Simulation summary

1. monoclinic C3 Nb2 Ti2 [C2/m]: r²SCAN mean distance from the Ti site to its 5 nearest neighbours 2.174 Å